First-principles data

| crystal | symmetry | case | functional | calculated E_gap [eV] |
|---|---|---|---|---|
| CaCo4As2 | - | slab cut parallel to the (100) plane, about 14 Å thick (on the ordered crystal's own axes), with Sb for the outermost As | HSE06 | 0.0 |
| LaNiGe2(0 0 1) surface | Cmcm | 4.2 Å film | SG4 | 0.0 |
| Pd2TeSe6(0001) surface | P-31m | 19.4 Å film | HISS | 0.0 |
| Ti3CoSi2(0 0 1) surface | Pnnm | 11.2 Å film | r2SCAN | 0.0 |
| TiMoSe4 | Cm | ultrathin sheet, 3 layers | r2SCAN+D3(BJ) | 0.0 |
| TiPtAu(0 0 1) surface | P4/nmm | 8.5 Å film | PBEsol+DMFT | 0.0 |
| Zr3C2N(10-10) surface | P-3m1 | 11.4 Å film | r2SCAN | 0.0 |
| MgRuGa(1 1 0) surface | I4mm | 9.0 Å film | r2SCAN | 0.0 |